LDA run on HfPt2Cu in Pmmn, (100) surface, 9.1 Å film finished: E_vac − EF = 4.94 eV
optB88-vdW run on Mg2Au3Bi in P4/mmm, (101) surface, 15.8 Å film finished: E_vac − EF = 4.13 eV
HSE06 run on hexagonal ordered ZrSb0.5P0.5 in P63/mmc, hexagonal, (11-20)-oriented surface, 3.8 Å thick layer finished: E_vac − EF = 4.59 eV
rev-vdW-DF2 run on hexagonal Pd3In in P63/mmc, hexagonal, (0001)-oriented surface, 6.8 Å thick layer finished: E_vac − EF = 5.07 eV
vdW-DF2 run on cubic NbCo2Cu in Fm-3m, cubic, (110)-oriented surface, 10.2 Å thick layer finished: E_vac − EF = 4.48 eV
r2SCAN+SOC run on tetragonal YSc2ZrSb2 in I4mm, tetragonal, (100)-oriented surface, 6.2 Å thick layer finished: E_vac − EF = 3.35 eV
vdW-DF2 run on cubic elemental tantalum in Im-3m, cubic, (311)-oriented surface, 5.4 Å thick layer finished: E_vac − EF = 4.20 eV [measured: Ta (bcc (A2), Im-3m): work function = 4.3 eV (photoemission)]
r2SCAN run on cubic WMn2Si in Fm-3m, cubic, (110)-oriented surface, 10.1 Å thick layer (remark: doubtful) finished: E_vac − EF = 4.76 eV
PBEsol run on tetragonal tantalum(IV) oxide in I41/a, tetragonal, (110)-oriented surface, 10.2 Å thick layer finished: E_vac − EF = 3.74 eV
r2SCAN run on rhombohedral BaCaIrGa in R3m, rhombohedral, (11-20)-oriented surface, 8.6 Å thick layer finished: E_vac − EF = 2.72 eV
SOGGA run on Y3RuNi2 in P4/mmm, (101) surface, 12.7 Å film finished: E_vac − EF = 3.27 eV
r2SCAN+rVV10 run on ZrNbN in P4/nmm, (100) surface, 6.6 Å film finished: E_vac − EF = 3.29 eV
r2SCAN+SOC run on ThSi2-type uranium disilicide, (100)-oriented surface, 7.7 Å thick layer finished: E_vac − EF = 3.83 eV [measured: USi2 (phase not stated): work function = 3 eV (thermionic emission)]
TASK run on orthorhombic CuGeNO in Pmc21, orthorhombic, (110)-oriented surface, 8.4 Å thick layer finished: E_vac − EF = 5.30 eV
r2SCAN run on trigonal dititanium carbide in P-3m1, trigonal, (10-10)-oriented surface, 10.5 Å thick layer finished: E_vac − EF = 2.65 eV
HSE12s run on Nb2Co7, slab cut parallel to the (001) plane, thickness ≈ 12 Å, Ni substituted for the outermost Co (remark: doubtful) finished: E_vac − EF = 4.41 eV